DFT results

(100)-oriented CaPt$_2$GeSi surface (P4/nmm), t$_{film}$ = 6.4 Å by rev-vdW-DF2 → workfunction 4.28 eV
(001)-oriented FePSe surface (P2$_1$/c), t$_{film}$ = 7.9 Å by HISS → computed E$_g$ 0.00 eV
CaPt$_3$PdB (P6/mmm), Au atom occupying a Pd lattice site (Au$_\text{Pd}$), 1 in every 6 substituted by hybrid DFT (HSE06) → density of states within about 0.4 eV of the Fermi energy 0.317 states/eV per atom
γ-MoC (P-6m2), B substituting for C, 1 in 18 by PET-OMat-S (machine-learned potential) → substitution energy 0.37 eV
ordered Sn$_{0.1875}$Ge$_{0.4375}$Si$_{0.375}$ (R3m) by LC-ωPBE → computed max. energy gap near E$_F$ 4.243 eV, computed E$_{gap}$ (HOMO-LUMO) 4.243 eV
RbZnP (P-6m2), (11-20) surface, 8.1 Å film by hybrid DFT (HSE06) → average nearest-neighbour interatomic distance 2.598 Å, extent of the slab's atomic coordinates along the surface normal 7.412 Å, smallest interatomic separation 2.201 Å
TaNbCN (P3m1) by DFT (PBEsol) → formation energy per atom -0.84 eV/atom
Ti3Al (I4/mmm), (100) surface, 5.9 Å film by DFT (r2SCAN) → workfunction 3.81 eV